With HSE06 hybrid DFT, we obtain for Zr5NbC5 [C2/m] (remark: doubtful: it includes the strain energy of another functional's geometry) a formation energy from the elements of -0.90 eV atom⁻¹. Calculations on K2FeCuC6N6 [P-1] with DD-RSH-CAM yield a calculated gap between the highest occupied and lowest unoccupied levels of 7.395 eV and a largest local spin magnetic moment μ_spin of 0.862 μB. Calculations on Li2AgVS3Se [Cm] with HSE06 hybrid DFT (remark: doubtful) yield a direction-averaged hole mass mh (harmonic mean) of 1.274 mₑ. With HSE06 hybrid DFT, we obtain for KO [Cmce] a calculated minimum direct energy gap of 4.080 eV. Calculations on ZrPtPd2 [P4/mmm] with r2SCAN+SOC yield a volume per atom of 16.1 Å³ per atom. With DFT (PBEsol), we obtain for MgCd3O4 [Cmmm] a formation energy from the elements of -1.44 eV atom⁻¹. Calculations on the (010) surface of Rb2PdO2 [Immm] (9.2 Å film) with MS0 yield a CBM depth below vacuum of 2.19 eV. Calculations on the Sn2Ge3SeTe4(010) surface [Imm2] (12.0 Å thick layer) with HSE06 hybrid DFT yield a CBM depth below vacuum of 3.61 eV. Calculations on Pd2GaS3 [Cm] with DFT (PBEsol) yield a calculated electronic band gap of 0.00 eV. With N12, we obtain for a neutral Cr interstitial in CrAu3 [I4/mmm] (32-atom cell) (remark: doubtful) a density of states N(E) averaged over approximately EF ± 0.4 eV of 0.444 states/eV per atom, a spin polarization near the Fermi level of 1.98 %, a M_tot per cell of 3.772 μB and a largest local spin magnetic moment μ_spin of 3.565 μB. Calculations on the W6Ag(10-10) surface [R-3] (6.9 Å thick layer) with HSE06 hybrid DFT yield a density of states N(E) averaged over approximately EF ± 0.2 eV of 0.614 states/eV per atom. With HSE06 hybrid DFT, we obtain for a neutral gold-on-silver antisite (Au_Ag) (next to 3 Ag, 6 Au and 3 In) in Au5Ag4In3 [Cm] (36-atom supercell, referenced to the pure elements) (remark: doubtful: it includes the strain energy of another functional's geometry) a formation energy E_f of -0.03 eV.